DFT results

Q: What does r2SCAN with HSE06 band edges give for zinc-site sodium in ordered Mg0.5Zn0.5O (Pmc21, No. 26) (ordered alloy) (remark: a further charge may be stable; this method missed its lab check)?
A: The max. stable charge state q is 0.00 e and the lowest stable charge state q is -1 e.

Q: What does DD-RSH-CAM give for zinc-site platinum in zinc selenide?
A: The max. stable charge state q is 1 e and the lowest stable charge state q is -2 e.

Task: estimate the r2SCAN+rVV10 with HSE06 band edges result for zinc-site arsenic in ordered Mg0.5Zn0.5Se (P-4m2, No. 115) (ordered alloy) (remark: a charge may not be stable).
Answer: max. stable charge state q 2 e

Q: What does DD-RSH-CAM give for silicon in an interstitial position in rock-salt lead selenide (remark: a further charge may be stable; a lower state may be missing; this method missed its lab check)?
A: The max. stable charge state q is 4 e and the lowest stable charge state q is 0.00 e.

Q: What does HSE give for silicon-site tungsten in hafnium silicate (I41/amd, No. 141) (remark: a further charge may be stable)?
A: The max. stable charge state q is 2 e and the lowest stable charge state q is -4 e.

Q: What does r2SCAN with HSE06 band edges give for titanium-site iron in rhombohedral barium titanate (R3m, No. 160) (remark: a further charge may be stable; this method missed its lab check)?
A: The max. stable charge state q is 3 e and the lowest stable charge state q is -2 e.

Task: estimate the DD-RSH-CAM result for carbon-site chromium in silicon carbodiimide nitride (Aea2, No. 41) (remark: this method missed its lab check).
Answer: max. stable charge state q 2 e

Q: What does HSE give for Al on Mg's site in Mg3CdTe4 (P-43m) (an ordered alloy) (remark: a further charge may be stable; this method missed its lab check)?
A: The max. stable charge state q is 1 e and the lowest stable charge state q is -1 e.

Q: What does HSE give for gold in an interstitial position in ordered Mg0.125Zn0.875Se (F-43m, No. 216) (ordered alloy) (remark: a lower state may be missing; this method missed its lab check)?
A: The max. stable charge state q is 1 e and the lowest stable charge state q is 0.00 e.

Q: What does r2SCAN with HSE06 band edges give for titanium-site indium in tausonite (strontium titanate) (remark: this method missed its lab check)?
A: The max. stable charge state q is 1 e and the lowest stable charge state q is -1 e.

Task: estimate the DD-RSH-CAM result for lithium in an interstitial position in wurtzite cadmium selenide (remark: a lower state may be missing; this method missed its lab check).
Answer: max. stable charge state q 1 e and lowest stable charge state q 0.00 e

Q: What does DD-RSH-CAM give for aluminum-site silver in Al7BN8 (Cm, No. 8) (ordered-alloy cell, site 4b, N coordination number 4, mean interatomic distance to these N atoms 1.90 Å)?
A: The max. stable charge state q is 3 e.

Q: What does DD-RSH-CAM give for tantalum in an interstitial position in ordered Ga0.75Al0.25P (P-43m, No. 215) (ordered alloy) (remark: a lower state may be missing; a charge may not be stable; a further charge may be stable; this method missed its lab check)?
A: The max. stable charge state q is 4 e.

Task: estimate the HSE result for copper-site lead in cuprite cuprous oxide.
Answer: max. stable charge state q 1 e and lowest stable charge state q 0.00 e

Task: estimate the DD-RSH-CAM result for Na on Al's site in luzonite Ga3AlAs4 (P-43m) (an ordered alloy).
Answer: max. stable charge state q 0.00 e and lowest stable charge state q -2 e

Task: estimate the HSE result for aluminum-site cadmium in ordered AlSb0.125As0.875 (F-43m, No. 216) (ordered alloy, 16e Wyckoff site, mixed As3Sb1 coordination shell, average bond length 2.49 Å) (remark: a further charge may be stable; not checked against measurements).
Answer: max. stable charge state q 0.00 e and lowest stable charge state q -1 e